Crystal	Space group	Case	Theory	E$_{vac}$ − E$_{F}$ [eV]
SrCu$_{4}$SbP$_{2}$	P4/mmm, tetragonal	(100)-oriented surface, Cu$_{2}$P$_{2}$ termination above SrCu$_{2}$Sb	r²SCAN	4.9
manganese iron boride MnFe$_{3}$B$_{4}$	Pm, monoclinic	(012)-oriented surface, 2 B termination above MnFe	r²SCAN	4.9
DyRh3B2	P6/mmm	(10-10) surface, ending in B over 2 Rh	r²SCAN	5.3
Ba2InGa3Al4	P-4m2	(001) surface, ending in Ba over Al	r²SCAN	1.9
Y2PdAl8	P4/mmm	(001) surface, ending in Y over Al	r²SCAN	3.0
MoSn$_{2}$ intermetallic	P6$_{2}$22, hexagonal	(0001)-oriented surface, Sn termination above 2 Mo	r²SCAN	4.6
Ni$_{2}$SbTe$_{2}$	P6$_{3}$/mmc, hexagonal	(0001)-oriented surface, Te termination above Ni	r²SCAN+rVV10	4.9
Y$_{3}$Mg$_{3}$RhPtCu	P$\bar{6}$, hexagonal	(11$\bar{2}$0)-oriented surface, Mg termination above 2 Y	r²SCAN	3.1
palladium germanide Pd$_{8}$Ge	I4/mmm, tetragonal	(100)-oriented surface, half a plane of Pd$_{2}$Ge termination above 3 Pd	r²SCAN	4.9
Ba$_{4}$Y$_{2}$Cu$_{5}$FeO$_{14}$	Cmmm, orthorhombic	(130)-oriented surface, O termination above O, O, O, BaCu and YCu	r²SCAN	5.3
praseodymium osmium boride PrOs$_{4}$B$_{4}$	P4$_{2}$/n, tetragonal	(110)-oriented surface, B termination above Os	r²SCAN	5.2
Zr2NiP	P21/m	(10-1) surface, ending in 2 Zr over NiP	r²SCAN	3.0